| Formula | System | Method | Remark | Result |
|---|---|---|---|---|
| F-43m ZnTe host with antimony incorporated at 1.56% of the tellurium lattice positions (2.8×10²⁰ cm⁻³) | neutral dopants in a periodic supercell, lattice constants fixed at the undoped r2SCAN+rVV10 values, without SOC | LAK on r²SCAN geometries | not checked against measurements; its carriers are neither clearly free nor bound; the valence band edge is ill-defined | doping-induced shift of the lowest sublevel of the split valence band edge -0.234 eV; lowest-sublevel spectral weight of the split valence band edge Ev 21 %; dopant-induced energy shift of the second-lowest-lying state split from the valence-band edge 0.120 eV; VBM spectral weight (second split component from the bottom) 78 % |
| F-43m CdTe host with antimony incorporated at 3.12% of the tellurium lattice positions (4.5×10²⁰ cm⁻³) | neutral dopants in a periodic supercell, lattice constants fixed at the undoped r2SCAN+rVV10 values, without SOC | LAK on r²SCAN geometries | not checked against measurements | doping-induced shift of the lowest sublevel of the split valence band edge -0.332 eV; lowest-sublevel spectral weight of the split valence band edge Ev 18 %; dopant-induced energy shift of the second-lowest-lying state split from the valence-band edge 0.155 eV; VBM spectral weight (second split component from the bottom) 81 % |
| MgZnO2 (Pmc21) with Ga on 3.12% of the Zn sites (6.6×10²⁰ cm⁻³) | ordered alloy, periodic array of neutral dopants, at the undoped r2SCAN lattice, no spin-orbit coupling | TASK on r²SCAN geometries | not checked against measurements | doping-induced shift of the lowest sublevel of the split valence band edge -0.063 eV; lowest-sublevel spectral weight of the split valence band edge Ev 32 %; dopant-induced energy shift of the second-lowest-lying state split from the valence-band edge 0.032 eV; VBM spectral weight (second split component from the bottom) 59 % |
| GaAlAs2 (P-4m2) with Cd on 12.5% of the Ga sites (1.4×10²¹ cm⁻³) | ordered alloy, periodic array of neutral dopants, at the undoped r2SCAN lattice, no spin-orbit coupling | TASK on r²SCAN geometries | not checked against measurements | doping-induced shift of the lowest sublevel of the split valence band edge -0.668 eV; lowest-sublevel spectral weight of the split valence band edge Ev 9 %; dopant-induced energy shift of the second-lowest-lying state split from the valence-band edge 0.188 eV; VBM spectral weight (second split component from the bottom) 89 % |
| Zn2SnO4 (P4122) doped with 1.5×10^21 cm^-3 Ta on Sn sites (12.5% substitution) | periodic dopants in the neutral charge state, lattice vectors of the r2SCAN-relaxed undoped host, spin-orbit effects omitted | r²SCAN | not checked against measurements | doping-induced shift of the lowest sublevel of the split valence band edge -0.200 eV; lowest-sublevel spectral weight of the split valence band edge Ev 11 %; dopant-induced energy shift of the second-lowest-lying state split from the valence-band edge -0.072 eV; VBM spectral weight (second split component from the bottom) 57 %; doping shift of the third-lowest level of the split valence-band edge 0.021 eV; third-lowest split VB-edge level spectral weight 24 % |
| 4H-SiC:Se (P63mc, [Se] = 3.0×10²¹ cm⁻³, 6.25% of C sites) | periodic supercell, dopant charge state q = 0, h site next to 4 Si, undoped r2SCAN cell parameters, site point group 3m, SOC not included | HSE06 on r²SCAN geometries | not checked against measurements; the structure may be peculiar to so small a cell; another form is close in energy, and other methods may prefer it | doping-induced shift of the lowest sublevel of the split valence band edge -0.492 eV; lowest-sublevel spectral weight of the split valence band edge Ev 30 %; dopant-induced energy shift of the second-lowest-lying state split from the valence-band edge 0.228 eV; VBM spectral weight (second split component from the bottom) 66 % |
| β-Ga2O3 (space group C2/m) doped with 1.6×10²¹ cm⁻³ Bi (4.17% substitution on the Ga sublattice) | periodic neutral impurity centers of C1h symmetry, 6 O in the first coordination shell, pristine r2SCAN lattice vectors, non-SOC calculation | HSE06 on r²SCAN geometries | not checked against measurements | doping-induced shift of the lowest sublevel of the split valence band edge -0.057 eV; lowest-sublevel spectral weight of the split valence band edge Ev 16 %; dopant-induced energy shift of the second-lowest-lying state split from the valence-band edge 0.004 eV; VBM spectral weight (second split component from the bottom) 73 % |
| Zn2SnO4 (P4122) with Mo on 12.5% of the Sn sites (1.5×10²¹ cm⁻³) | periodic array of neutral dopants, at the undoped r2SCAN lattice, no spin-orbit coupling | TASK on r²SCAN geometries | not checked against measurements | majority-spin VB edge shift (doped − undoped), lowest split level -0.138 eV; spectral weight of the lowest majority-spin VBM-derived level 14 %; ΔE on doping, 2nd-lowest split VBM level (majority spin) 0.011 eV; majority-spin spectral weight carried by the second-lowest level arising from the splitting of the valence band maximum (VBM) 76 % |
| c-BN:Si (F-43m) with Si_N on 1.56% of N sites, 1.3×10²¹ cm⁻³ | periodically repeated neutral impurity with 3m point symmetry, at the pure host's r2SCAN lattice constants, SOC not included | HSE06 on r²SCAN geometries | not checked against measurements; another form is close in energy, and other methods may prefer it | majority-spin VB edge shift (doped − undoped), lowest split level -0.196 eV; spectral weight of the lowest majority-spin VBM-derived level 82 %; ΔE on doping, 2nd-lowest split VBM level (majority spin) 1.653 eV; majority-spin spectral weight carried by the second-lowest level arising from the splitting of the valence band maximum (VBM) 9 % |
| 2H-MoSe2 (P63/mmc) substitutionally doped with hafnium to 6.7×10²⁰ cm⁻³ (4.17% of the molybdenum sites) | bulk layered structure, periodically repeated neutral impurities, r2SCAN+rVV10 lattice of the pure host, spin-orbit coupling not included | HSE06 on r²SCAN+rVV10 geometries | not checked against measurements; its carriers are neither clearly free nor bound; the valence band edge is ill-defined | doping-induced shift of the lowest sublevel of the split valence band edge -0.513 eV; lowest-sublevel spectral weight of the split valence band edge Ev 17 %; dopant-induced energy shift of the second-lowest-lying state split from the valence-band edge 0.213 eV; VBM spectral weight (second split component from the bottom) 80 % |
| heavily beryllium-doped silicon (Fd-3m, 3.12% of sites substituted, 1.5×10²¹ cm⁻³) | periodic dopants in the neutral charge state, lattice vectors of the r2SCAN-relaxed undoped host, spin-orbit effects omitted | HSE06 on r²SCAN geometries | not checked against measurements | doping-induced shift of the lowest sublevel of the split valence band edge -0.860 eV; lowest-sublevel spectral weight of the split valence band edge Ev 8 %; dopant-induced energy shift of the second-lowest-lying state split from the valence-band edge 0.366 eV; VBM spectral weight (second split component from the bottom) 91 % |
| c-BN:Mg (F-43m) with Mg_B on 6.25% of B sites, 5.3×10²¹ cm⁻³ | periodic dopants in the neutral charge state, lattice vectors of the r2SCAN-relaxed undoped host, spin-orbit effects omitted | HSE06 on r²SCAN geometries | not checked against measurements | doping-induced shift of the lowest sublevel of the split valence band edge -1.044 eV; lowest-sublevel spectral weight of the split valence band edge Ev 20 %; dopant-induced energy shift of the second-lowest-lying state split from the valence-band edge 0.497 eV; VBM spectral weight (second split component from the bottom) 74 % |
| cubic BN (F-43m) with Ge on 3.12% of the N sites (2.7×10²¹ cm⁻³) | periodic array of neutral dopants, at the undoped r2SCAN lattice, site symmetry 3m, no spin-orbit coupling | LAK on r²SCAN geometries | not checked against measurements; another form is close in energy, and other methods may prefer it | majority-spin VB edge shift (doped − undoped), lowest split level -0.477 eV; spectral weight of the lowest majority-spin VBM-derived level 22 %; ΔE on doping, 2nd-lowest split VBM level (majority spin) -0.424 eV; majority-spin spectral weight carried by the second-lowest level arising from the splitting of the valence band maximum (VBM) 49 %; doping-induced shift of the third-lowest level of the split top of the valence band, majority-spin 1.607 eV; spectral weight of the third-lowest level into which the valence band edge splits, majority spin 10 % |
| Si (Fd-3m) with Cd on 1.56% of the Si sites (7.7×10²⁰ cm⁻³) | periodic array of neutral dopants, at the undoped r2SCAN lattice, no spin-orbit coupling | TASK on r²SCAN geometries | not checked against measurements; its carriers are neither clearly free nor bound; the valence band edge is ill-defined | shift of the lowest minority-spin VBM-derived level upon doping -0.449 eV; spectral weight of the lowest minority-spin level formed by the splitting of the top of the valence band 42 %; doping-induced shift of the second-lowest level of the split valence band edge (minority spin) 0.538 eV; spectral weight of the second-lowest minority-spin level derived from the valence-band edge 56 % |
| ZnO in the P63mc structure containing 5.9×10²⁰ tantalum impurities per cubic centimeter on 1.39% of the zinc lattice positions | periodically repeated neutral impurity with 3m point symmetry, at the pure host's r2SCAN lattice constants, SOC not included | r²SCAN | not checked against measurements; another form is close in energy, and other methods may prefer it | doping-induced shift of the lowest sublevel of the split valence band edge -0.303 eV; lowest-sublevel spectral weight of the split valence band edge Ev 15 %; dopant-induced energy shift of the second-lowest-lying state split from the valence-band edge 0.039 eV; VBM spectral weight (second split component from the bottom) 73 % |
| 4H polytype of SiC (P6₃mc) in which beryllium occupies 1.56% of the carbon sites (7.6×10²⁰ dopants per cm³) | neutral dopants periodically arranged on quasi-cubic sites (4 Si neighbors, symmetry 3m), undoped lattice constants from r2SCAN, SOC omitted | TASK on r²SCAN geometries | not checked against measurements; another form is close in energy, and other methods may prefer it; the valence band edge is ill-defined | majority-spin VB edge shift (doped − undoped), lowest split level -0.134 eV; spectral weight of the lowest majority-spin VBM-derived level 72 %; ΔE on doping, 2nd-lowest split VBM level (majority spin) 0.664 eV; majority-spin spectral weight carried by the second-lowest level arising from the splitting of the valence band maximum (VBM) 25 % |
| GaN in the P63mc structure containing 6.1×10²⁰ arsenic impurities per cubic centimeter on 1.39% of the nitrogen lattice positions | periodic dopants in the neutral charge state, lattice vectors of the r2SCAN-relaxed undoped host, spin-orbit effects omitted | r²SCAN | not checked against measurements | doping-induced shift of the lowest sublevel of the split valence band edge -0.117 eV; lowest-sublevel spectral weight of the split valence band edge Ev 53 %; dopant-induced energy shift of the second-lowest-lying state split from the valence-band edge 0.277 eV; VBM spectral weight (second split component from the bottom) 41 % |
| InAs (F-43m) with Sn on 3.12% of the As sites (5.6×10²⁰ cm⁻³) | periodic array of neutral dopants, at the undoped r2SCAN+rVV10 lattice, no spin-orbit coupling | HSE06 on r²SCAN geometries | not checked against measurements | doping-induced shift of the lowest sublevel of the split valence band edge -0.478 eV; lowest-sublevel spectral weight of the split valence band edge Ev 18 %; dopant-induced energy shift of the second-lowest-lying state split from the valence-band edge 0.217 eV; VBM spectral weight (second split component from the bottom) 80 % |
| GaN:F (P63mc, [F] = 2.7×10²¹ cm⁻³, 6.25% of N sites) | neutral dopants in periodic images, cell of undoped host at r2SCAN, Cs, no SOC | HSE06 on r²SCAN geometries | not checked against measurements; another form is close in energy, and other methods may prefer it | doping-induced shift of the lowest sublevel of the split valence band edge -0.171 eV; lowest-sublevel spectral weight of the split valence band edge Ev 38 %; dopant-induced energy shift of the second-lowest-lying state split from the valence-band edge -0.118 eV; VBM spectral weight (second split component from the bottom) 43 % |
| F-43m ZnSe host with phosphorus incorporated at 1.56% of the selenium lattice positions (3.4×10²⁰ cm⁻³) | periodic dopants in the neutral charge state, lattice vectors of the r2SCAN-relaxed undoped host, spin-orbit effects omitted | LAK on r²SCAN geometries | not checked against measurements | doping-induced shift of the lowest sublevel of the split valence band edge -0.226 eV; lowest-sublevel spectral weight of the split valence band edge Ev 18 %; dopant-induced energy shift of the second-lowest-lying state split from the valence-band edge 0.099 eV; VBM spectral weight (second split component from the bottom) 81 % |
| F-43m phase of SiGe with O-for-Si substitution at 6.25% of the Si positions (doping level 1.5×10²¹ cm⁻³) | ordered alloy, periodic array of neutral dopants, at the undoped r2SCAN lattice, site symmetry mm2, no spin-orbit coupling | HSE06 on r²SCAN geometries | not checked against measurements; the host is distorted throughout the cell; another form is close in energy, and other methods may prefer it | doping-induced shift of the lowest sublevel of the split valence band edge -0.319 eV; lowest-sublevel spectral weight of the split valence band edge Ev 45 %; dopant-induced energy shift of the second-lowest-lying state split from the valence-band edge 0.038 eV; VBM spectral weight (second split component from the bottom) 28 %; doping shift of the third-lowest level of the split valence-band edge 1.015 eV; third-lowest split VB-edge level spectral weight 12 % |
| MgZnO2 (Pmc21) with In on 3.12% of the Zn sites (6.6×10²⁰ cm⁻³) | ordered alloy, periodic array of neutral dopants, at the undoped r2SCAN lattice, no spin-orbit coupling | LAK on r²SCAN geometries | not checked against measurements | doping-induced shift of the lowest sublevel of the split valence band edge -0.065 eV; lowest-sublevel spectral weight of the split valence band edge Ev 34 %; dopant-induced energy shift of the second-lowest-lying state split from the valence-band edge 0.016 eV; VBM spectral weight (second split component from the bottom) 60 % |
| heavily doped Si (Fd-3m) with Mn substituting for 0.781% of the host atoms (3.9×10²⁰ cm⁻³) | periodic dopants in the neutral charge state, lattice vectors of the r2SCAN-relaxed undoped host, spin-orbit effects omitted | LAK on r²SCAN geometries | not checked against measurements; the valence band edge is ill-defined | majority-spin VB edge shift (doped − undoped), lowest split level -0.133 eV; spectral weight of the lowest majority-spin VBM-derived level 77 %; ΔE on doping, 2nd-lowest split VBM level (majority spin) 0.755 eV; majority-spin spectral weight carried by the second-lowest level arising from the splitting of the valence band maximum (VBM) 21 % |
| Zn2SnO4 (P4122) doped with 1.5×10^21 cm^-3 F on O sites (3.12% substitution) | neutral dopants in a periodic cell, adjacent to 3 Zn and 1 Sn, pure-host r2SCAN lattice, point group 1 at the site, spin-orbit coupling excluded | LAK on r²SCAN geometries | not checked against measurements; another form is close in energy, and other methods may prefer it | doping-induced shift of the lowest sublevel of the split valence band edge -0.212 eV; lowest-sublevel spectral weight of the split valence band edge Ev 8 %; dopant-induced energy shift of the second-lowest-lying state split from the valence-band edge -0.032 eV; VBM spectral weight (second split component from the bottom) 40 %; doping shift of the third-lowest level of the split valence-band edge 0.023 eV; third-lowest split VB-edge level spectral weight 37 % |